DFT results

Within r2SCAN+U, quasi-harmonic to first order, copper(I) chromite (CuCrO2) in R-3m is found to have a directionally averaged coefficient of linear thermal expansion α_L at 300 K from r2SCAN+U of 5.0 ×10⁻⁶ K⁻¹, a mean α_L (r²SCAN+U, 300–1000 K) of 6.6 ×10⁻⁶ K⁻¹, a thermodynamic Grüneisen parameter at 300 K from r2SCAN with a Hubbard U correction of 0.82, a thermal pressure coefficient (∂P/∂T)_V at 300 K (r2SCAN+U) of 2.32 MPa/K, a lattice thermal expansion coefficient d(ln a)/dT at T = 300 K (r²SCAN+U) of 6.9 ×10⁻⁶ K⁻¹ and a coefficient of linear thermal expansion in the b direction at 300 K calculated with r2SCAN+U of 6.9 ×10⁻⁶ K⁻¹.
monoclinic Gd2MoO6 was studied in r2SCAN+U, quasi-harmonic to first order, where its directionally averaged coefficient of linear thermal expansion α_L at 300 K from r2SCAN+U equals 9.7 ×10⁻⁶ K⁻¹, its mean α_L (r²SCAN+U, 300–1000 K) equals 10.7 ×10⁻⁶ K⁻¹, its thermodynamic Grüneisen parameter at 300 K from r2SCAN with a Hubbard U correction equals 1.38 and its thermal pressure coefficient (∂P/∂T)_V at 300 K (r2SCAN+U) equals 3.34 MPa/K.